Nb₂PtAu (I4/mmm) by DFT (LDA) → heat of formation -0.40 eV atom⁻¹
K₂NaAuO (P4/mmm) by WC (remark: doubtful: it includes the strain energy of another functional's geometry) → heat of formation -0.71 eV atom⁻¹
PtVTe₃S (P3m1) by r2SCAN+D3(BJ) → heat of formation -0.54 eV atom⁻¹
cubic dizirconium carbide (Fd3̄m) by r2SCAN+SOC → heat of formation -0.79 eV atom⁻¹
PtAgC₄N₄ (Cmcm) by DFT-PBEsol (remark: doubtful: it includes the strain energy of another functional's geometry) → heat of formation 0.54 eV atom⁻¹
Li2TeI4Br2 (C2) by MACE-MPA-0+D3(BJ) (machine-learned potential) → heat of formation -1.04 eV atom⁻¹
LuHOSe (P2₁/m) by DFT (LDA) (remark: doubtful: it includes the strain energy of another functional's geometry) → heat of formation -2.10 eV atom⁻¹
Mg₂AuInSe₄ (Cm) by DFT-PBEsol → heat of formation -0.71 eV atom⁻¹
BaSrCoNiO₆ (F4̄3m) by DFT-PBEsol → heat of formation -1.67 eV atom⁻¹
ZnCoP2O7 (P1) by DFT (r2SCAN) → heat of formation -2.08 eV atom⁻¹
W₄GaGe (P4/mmm) by MACE-MPA-0 (machine-learned potential) → heat of formation 0.15 eV atom⁻¹
Cu₂ZrSTe₂ (C2/m) by MS-B86bl (remark: doubtful: it includes the strain energy of another functional's geometry) → heat of formation -0.66 eV atom⁻¹
IrNi₃ (Pm3̄m) by RPA@r2SCAN → heat of formation 0.08 eV atom⁻¹
MgCd₃TeS₂Se (Pm) by DFT-PBEsol → heat of formation -0.70 eV atom⁻¹
Pd₆InSn (Fm3̄m) by DFT-PBEsol → heat of formation -0.50 eV atom⁻¹
MgZn₃Te₄ (P3m1) by DFT-PBEsol → heat of formation -0.49 eV atom⁻¹